DFT results

[r²SCAN+rVV10] La2YRh2 in R-3, (10-11) surface: surface energy per unit area = 0.98 J/m^2
[r2SCAN] CaCo2Si2 in I4/mmm, No. 139, (001) surface, spin-restricted: surface energy per unit area = 1.42 J/m^2
[optB86b-vdW] TlPb2O2Cl3 in C2/m, No. 12, (001) surface: surface energy per unit area = 0.33 J/m^2
[r2SCAN] YPtP in P-6m2, (10-11) surface: surface energy per unit area = 1.22 J/m^2
[r2SCAN] Sr2IrB in P-3m1, No. 164, (10-10) surface: surface energy per unit area = 0.70 J/m^2
[r²SCAN+rVV10] LiPdTe in F-43m, No. 216, (331) surface: surface energy per unit area = 0.80 J/m^2
[PBE] Pt2Be in Fm-3m, No. 225, (111) surface: surface energy per unit area = 1.93 J/m^2
[r2SCAN] Ti5SiSb2 in I4/mcm, No. 140, (001) surface: surface energy per unit area = 1.60 J/m^2
[r2SCAN] TbAlCH in R-3m, No. 166, (0001) surface: surface energy per unit area = 1.16 J/m^2
[r2SCAN] LaPt2Si2 in P4/nmm, (201) surface: surface energy per unit area = 1.36 J/m^2
[PBE] Ca3Au in Pnma, No. 62, (101) surface: surface energy per unit area = 0.56 J/m^2
[r²SCAN+rVV10] Na3TaI2F6 in P-1, No. 2, (001) surface: surface energy per unit area = 0.22 J/m^2